Computed values

Within LC-ωPBE-D3(BJ)/SMD//B3LYP-D4, Si(OH)<sub>2</sub>F-NHSiH<sub>3</sub> + HO<sub>2</sub>⁻ (O-O intact) in aqueous solution, Si-N bond cleavage (silicon nitride cluster model) (associative attack at 1 molar etchant, with 3 more water molecules included explicitly) (remark: this method missed its lab check; in ωB97M-V/SMD it lies below a neighboring minimum, so is no barrier from that side) is found to have a G(TS2) − G(separated reactants) for H transfer at 25 °C of 5.1 kJ mol⁻¹.
A B substitutional neighboring a Se substitutional in silicon (net magnetization 0 μB (q = +1), 1 μB (q = 0)) was studied in DFT-r2SCAN (remark: such barriers missed their lab check, and real ones can be far lower), where its Marcus barrier height for electron trapping at the defect with charge +1 equals 0.44 eV and its ΔE<sub>b</sub> for hole capture, q = 0 (classical, from potential energy curves along the configuration coordinate) equals 2.29 eV.
an interstitial Ti in organosilicate glass (SiCOH) with a methyl-to-Si ratio of 1 (energetically preferred site of each cell, arithmetic mean over cells) was studied in PBEsol on r²SCAN geometries (remark: not checked against measurements; the glass is a bond-switching model), where its charge-state transition level (2+/+) referenced to the VBM equals 1.82 eV.
interstitial O near the interface of amorphous Al2O3 on amorphous SiO2 (5.5 Å into the amorphous SiO2 from interface 1, bonded to 2 Si at charge +1, bonded to 2 Si at charge -2) was studied in DFT-r2SCAN (remark: one site in one model; a metastable level in HSE06; includes a wider rearrangement of the stack; the defect moves or rebonds away from this site; not converged with the cell's size; its depth differs with its charge; the same calculation in HSE06 missed its lab check), where its (0/-1) charge transition level above the VBM of amorphous Al<sub>2</sub>O<sub>3</sub> equals 1.06 eV and its (-1/-2) charge transition level above the VBM of amorphous Al<sub>2</sub>O<sub>3</sub> equals 0.33 eV.
An O atom (bonded to 3 Ga; 3.61 Å from the defect) (the lower in shift of 2 such) at interstitial H (charge -1; as a hydroxyl; nearest metals Ga at 2.3 Å, Ga at 2.5 Å, Ga at 2.7 Å, Ga at 2.8 Å and Ga at 3.0 Å) in amorphous form of Ga<sub>2</sub>O<sub>3</sub> was studied in DFT-r2SCAN (remark: not checked against measurements; a learned potential made the glass; metals trap two of the electrons; includes a lasting rearrangement of the glass; without the cell's charged background, about 0.2 eV higher per unit of positive charge; with the core hole its sign may differ), where its initial-state ΔBE(O 1s) vs. the O mean in the defect-free film equals -0.53 eV and its ΔE<sub>B</sub>(O 1s, initial state) with respect to the same site in the defect-free cell equals 0.18 eV.
An O atom (bonded to 1 Ga and 3 Zn; 2.59 Å from the defect) at an O vacancy holding one H (charge -1; as H on metal; the missing O was bonded to 1 In, 1 Ga and 2 Zn; nearest metals Zn at 1.9 Å, Zn at 2.0 Å, Ga at 2.0 Å, In at 2.2 Å and Zn at 2.8 Å) in amorphous phase of In-Ga-Zn-O with 1:3:6 cation stoichiometry was studied in DFT-r2SCAN (remark: not checked against measurements; a learned potential made the glass; it may ionize in a larger cell; metals trap two of the electrons, and in HSE06 such forms are almost never as stable as charge +1; without the cell's charged background, about 0.2 eV higher per unit of positive charge; with the core hole its sign may differ), where its initial-state ΔBE(O 1s) vs. the O mean in the defect-free film equals 0.07 eV and its ΔE<sub>B</sub>(O 1s, initial state) with respect to the same site in the defect-free cell equals 0.18 eV.
Within r²SCAN on r²SCAN+rVV10 geometries, the reaction Si-O + CH3OH → Si-OCH3 + H-O of one molecule with one Si-O bond in amorphous HfSiO4 (at one 1.6 Å bond picked for a low transition state, with the attacked Si bonded to 4 O, and the leaving O to 1 Si and 1 Hf at an angle of 151° to the bond) (remark: the same calculation in r2SCAN+rVV10 missed its lab check on reaction energies; a learned potential made the glass; other bonds change too; the search is unsure in glasses with a metal; the attacked bond doesn't fully break) is found to have an energy of reaction from the separated gas molecule and glass, negative when energetically favored of 0.06 eV.
bond scission in Co(CO)<sub>3</sub>* to give Co(CO)<sub>2</sub>* and CO* on Si-terminated CoSi<sub>2</sub>(111) with a pre-existing Co adlayer of 2.7 atoms per nm² (cell cross-section 1.12 nm^2) was studied in r²SCAN+rVV10//rev-vdW-DF2 (remark: this method puts whole depositions too far uphill; may include the slab's own magnetism; the program warned about an electronic state), where its reaction energy with each species adsorbed separately equals -0.09 eV.
Within r²SCAN+rVV10, interstitial N in α-molybdenum ditelluride is found to have a QTAIM charge of the N atom with the defect in the +1 charge state of -1.10 e, a QTAIM charge of the N atom with the defect in the 0 charge state of -1.13 e and a QTAIM charge of the N atom with the defect in the -1 charge state of -1.35 e.
Within DFT-r2SCAN, W on Hf's site next to a vacancy of O in HfZrO4 in Pc (polar orthorhombic phase, Hf and Zr in alternate (001) planes, charge -2, on the O site with 2 Zr at 2.04 to 2.16 Å and 1 Hf at 2.13 Å) is found to have a Q_O (Bader, single atom at r = 3.7 Å from the defect centre) of -1.30 e, a Q_O (Bader, single atom at r = 3.8 Å from the defect centre) of -1.29 e, a Q_O (Bader, single atom at r = 4.0 Å from the defect centre) of -1.35 e, a Q_O (Bader, single atom at r = 4.6 Å from the defect centre) of -1.33 e and a Q_Zr (Bader, single atom at r = 4.9 Å from the defect centre) of 2.67 e.
Within rev-vdW-DF2 + harmonic transition-state theory, F in-diffusion at the Ru/Si-terminated CsCl-type RuSi(110) surface (from the most stable adsorbed state of F to its most stable absorbed state at depth ≤ 2.15 Å, at 1.4 atoms/nm²) (remark: not checked against measurements; the shallow and deep sites lie at nearly one depth; rough, as the saddle is mainly a motion of other atoms; the saddle leads to a state with a displaced host atom) is found to have a log₁₀(k/s⁻¹) at 200 °C of -42.7, a log₁₀(k/s⁻¹) at 300 °C of -33.1 and a log₁₀(k/s⁻¹) at 400 °C of -26.4.
Cr on In's site in InAl3P4 in P-43m (an ordered alloy) was studied in DFT-r2SCAN, where its Cr site-projected magnetic moment inside the PAW augmentation sphere, defect charge -1 equals 3.18 Bohr magnetons and its Cr site-projected magnetic moment inside the PAW augmentation sphere, defect charge -2 equals 3.47 Bohr magnetons.